Computed values

- tetragonal Ta5Ge3 in I4/mcm, crystal structure from r2SCAN: LAK + Boltzmann transport with a constant mean free path (remark: the same calculation in r2SCAN missed its lab check; the mean Hall coefficient's sign depends on the scattering that is assumed) apparent carrier density 1/(e·abs(⟨RH⟩)) at 295 K 0.468 ×10²² cm⁻³, Hall mobility per nanometre of carrier mean free path (T = 295 K) 4.56 cm²/(V s)
- tetragonal Mg2Ir5BeB2 in P4/mbm, crystal structure from r2SCAN: PBEsol + Boltzmann transport with a constant mean free path (remark: the same calculation in r2SCAN missed its lab check; may not be converged; so anisotropic that a polycrystal's value can lie far from the mean) apparent carrier density 1/(e·abs(⟨RH⟩)) at 295 K 2.33 ×10²² cm⁻³, Hall mobility per nanometre of carrier mean free path (T = 295 K) 2.27 cm²/(V s)
- rhombohedral HgTaS2 in R-3m, crystal structure from r2SCAN: r2SCAN + Boltzmann transport with a constant mean free path (remark: this method missed its lab check; without dispersion, so weakly bound layers or chains may lie too far apart; the lattice has imaginary phonons at 295 K in one or more functionals; so anisotropic that a polycrystal's value can lie far from the mean) apparent carrier density 1/(e·abs(⟨RH⟩)) at 295 K 2.31 ×10²² cm⁻³, Hall mobility per nanometre of carrier mean free path (T = 295 K) 1.35 cm²/(V s)
- orthorhombic Hf3AlN in Cmcm, r²SCAN geometry, a < c < b setting: r2SCAN+SOC + Boltzmann transport with a constant mean free path (remark: the same calculation in r2SCAN missed its lab check; so anisotropic that a polycrystal's value can lie far from the mean) apparent carrier density 1/(e·abs(⟨RH⟩)) at 295 K 1.20 ×10²² cm⁻³, Hall mobility per nanometre of carrier mean free path (T = 295 K) 3.27 cm²/(V s)
- hexagonal Lu3Ni7B2 in P63/mmc, crystal structure from r2SCAN: PBEsol + Boltzmann transport with a constant mean free path (remark: the same calculation in r2SCAN missed its lab check) apparent carrier density 1/(e·abs(⟨RH⟩)) at 295 K 1.89 ×10²² cm⁻³, Hall mobility per nanometre of carrier mean free path (T = 295 K) 1.79 cm²/(V s)
- tetragonal LaRuGe3 in I4mm, crystal structure from r2SCAN: PBEsol + Boltzmann transport with a constant mean free path (remark: the same calculation in r2SCAN missed its lab check) apparent carrier density 1/(e·abs(⟨RH⟩)) at 295 K 10.1 ×10²² cm⁻³, Hall mobility per nanometre of carrier mean free path (T = 295 K) 0.335 cm²/(V s)
- orthorhombic TiCuGe in Pnma, relaxed using the r2SCAN functional, b the shortest axis and c the longest: LAK + Boltzmann transport with a constant mean free path (remark: the same calculation in r2SCAN missed its lab check) apparent carrier density 1/(e·abs(⟨RH⟩)) at 295 K 2.58 ×10²² cm⁻³, Hall mobility per nanometre of carrier mean free path (T = 295 K) 1.24 cm²/(V s)
- rock-salt LaTe in Fm-3m, r2SCAN structure: LAK + Boltzmann transport with a constant mean free path (remark: the same calculation in r2SCAN missed its lab check; without dispersion, so weakly bound layers or chains may lie too far apart) apparent carrier density 1/(e·abs(⟨RH⟩)) at 295 K 1.86 ×10²² cm⁻³, Hall mobility per nanometre of carrier mean free path (T = 295 K) 2.40 cm²/(V s)
- hexagonal rhodium monoboride, crystal structure from r2SCAN: r2SCAN+SOC + Boltzmann transport with a constant mean free path (remark: the same calculation in r2SCAN missed its lab check) apparent carrier density 1/(e·abs(⟨RH⟩)) at 295 K 5.44 ×10²² cm⁻³, Hall mobility per nanometre of carrier mean free path (T = 295 K) 0.626 cm²/(V s)
- hexagonal Nb7Ru6B8 in P6/m, crystal structure from r2SCAN: PBEsol + Boltzmann transport with a constant mean free path (remark: the same calculation in r2SCAN missed its lab check; so anisotropic that a polycrystal's value can lie far from the mean) apparent carrier density 1/(e·abs(⟨RH⟩)) at 295 K 1.94 ×10²² cm⁻³, Hall mobility per nanometre of carrier mean free path (T = 295 K) 1.44 cm²/(V s)
- tetragonal Y2Cu2In in P4/mbm, crystal structure from r2SCAN: LAK + Boltzmann transport with a constant mean free path (remark: the same calculation in r2SCAN missed its lab check) apparent carrier density 1/(e·abs(⟨RH⟩)) at 295 K 4.10 ×10²² cm⁻³, Hall mobility per nanometre of carrier mean free path (T = 295 K) 1.15 cm²/(V s)
- hexagonal HfIr3B4 in P63/m, crystal structure from r2SCAN: PBEsol + Boltzmann transport with a constant mean free path (remark: the same calculation in r2SCAN missed its lab check; so anisotropic that a polycrystal's value can lie far from the mean) apparent carrier density 1/(e·abs(⟨RH⟩)) at 295 K 1.61 ×10²² cm⁻³, Hall mobility per nanometre of carrier mean free path (T = 295 K) 1.96 cm²/(V s)
- Ca2Ag7 in Cmcm, r2SCAN structure, axes b < a < c: LAK + Boltzmann transport with a constant mean free path (remark: the same calculation in r2SCAN missed its lab check) apparent carrier density 1/(e·abs(⟨RH⟩)) at 295 K 1.57 ×10²² cm⁻³, Hall mobility per nanometre of carrier mean free path (T = 295 K) 2.42 cm²/(V s)
- orthorhombic Sr2Pd2Al in Fdd2, DFT-r2SCAN optimised structure, c0 < a0 < b0: PBEsol + Boltzmann transport with a constant mean free path (remark: the same calculation in r2SCAN missed its lab check; the mean Hall coefficient's sign depends on the scattering that is assumed) apparent carrier density 1/(e·abs(⟨RH⟩)) at 295 K 36.6 ×10²² cm⁻³, Hall mobility per nanometre of carrier mean free path (T = 295 K) 0.0581 cm²/(V s)
- orthorhombic Zr5Pd9P7 in Amm2, r²SCAN geometry, a < c < b setting: r2SCAN+SOC + Boltzmann transport with a constant mean free path (remark: the same calculation in r2SCAN missed its lab check) apparent carrier density 1/(e·abs(⟨RH⟩)) at 295 K 0.442 ×10²² cm⁻³, Hall mobility per nanometre of carrier mean free path (T = 295 K) 2.49 cm²/(V s)
- cubic LaRhSi in P213, crystal structure from r2SCAN: HSE06 + Boltzmann transport with a constant mean free path (remark: the same calculation in r2SCAN missed its lab check) apparent carrier density 1/(e·abs(⟨RH⟩)) at 295 K 0.555 ×10²² cm⁻³, Hall mobility per nanometre of carrier mean free path (T = 295 K) 2.97 cm²/(V s)
- Laves phase RbBi2, crystal structure from r2SCAN: r2SCAN + Boltzmann transport with a constant mean free path (remark: this method missed its lab check; without dispersion, so weakly bound layers or chains may lie too far apart; the bands' parts of the mean Hall coefficient nearly cancel, so unequal scattering could change even its sign) apparent carrier density 1/(e·abs(⟨RH⟩)) at 295 K 11.4 ×10²² cm⁻³, Hall mobility per nanometre of carrier mean free path (T = 295 K) 0.372 cm²/(V s)
- L12 HfIr3, crystal structure from r2SCAN: r2SCAN+SOC + Boltzmann transport with a constant mean free path (remark: the same calculation in r2SCAN missed its lab check) apparent carrier density 1/(e·abs(⟨RH⟩)) at 295 K 3.69 ×10²² cm⁻³, Hall mobility per nanometre of carrier mean free path (T = 295 K) 1.88 cm²/(V s)
- η2-CuAl in C2/m, structure optimized with r2SCAN, axes chosen so that a > c > b: r2SCAN + Boltzmann transport with a constant mean free path (remark: this method missed its lab check) apparent carrier density 1/(e·abs(⟨RH⟩)) at 295 K 4.66 ×10²² cm⁻³, Hall mobility per nanometre of carrier mean free path (T = 295 K) 1.09 cm²/(V s)
- cubic Hf2Pd in Fd-3m, crystal structure from r2SCAN: LAK + Boltzmann transport with a constant mean free path (remark: the same calculation in r2SCAN missed its lab check; it has a gap, or nearly one, in some functional, so may be no metal) apparent carrier density 1/(e·abs(⟨RH⟩)) at 295 K 0.624 ×10²² cm⁻³, Hall mobility per nanometre of carrier mean free path (T = 295 K) 2.50 cm²/(V s)
- Mg2Rh in I4/mmm, r2SCAN structure: r2SCAN + Boltzmann transport with a constant mean free path (remark: this method missed its lab check) apparent carrier density 1/(e·abs(⟨RH⟩)) at 295 K 3.86 ×10²² cm⁻³, Hall mobility per nanometre of carrier mean free path (T = 295 K) 1.23 cm²/(V s)
- hexagonal Y5Si3 in P63/mcm, crystal structure from r2SCAN: r2SCAN+SOC + Boltzmann transport with a constant mean free path (remark: the same calculation in r2SCAN missed its lab check) apparent carrier density 1/(e·abs(⟨RH⟩)) at 295 K 0.366 ×10²² cm⁻³, Hall mobility per nanometre of carrier mean free path (T = 295 K) 4.06 cm²/(V s)
- orthorhombic Sc4BCl6 in Pbam, DFT-r2SCAN optimised structure, c0 < a0 < b0: r2SCAN + Boltzmann transport with a constant mean free path (remark: this method missed its lab check; so anisotropic that a polycrystal's value can lie far from the mean) apparent carrier density 1/(e·abs(⟨RH⟩)) at 295 K 0.138 ×10²² cm⁻³
- tetragonal Hf3Ge2 in P4/mbm, crystal structure from r2SCAN: HSE06 + Boltzmann transport with a constant mean free path (remark: the same calculation in r2SCAN missed its lab check) apparent carrier density 1/(e·abs(⟨RH⟩)) at 295 K 3.75 ×10²² cm⁻³, Hall mobility per nanometre of carrier mean free path (T = 295 K) 1.01 cm²/(V s)